With r2SCAN+rVV10, we obtain for RuO4 adsorbed on bare tetragonal W2N(001), of the β-Mo2N type (slab cell with a surface area of 1.46 nm²) (remark: not checked against measurements; the slab has a lower form) an E_ads of the molecule (negative = bound) of -11.46 eV.

Calculations on Mn on Al's site at the intrinsic stacking fault on (111) in AlSb in F-43m (charge -1) with PBEsol on r2SCAN geometries (remark: not checked against measurements) yield a dopant segregation energy at the site closest to the fault plane, taken from the side of the polar fault with the lower dopant energy, negative values meaning segregation is favored of -0.001 eV and a dopant segregation energy at the most favorable site near the fault, taken from the side of the polar fault with the lower dopant energy, negative values meaning segregation is favored of -0.012 eV.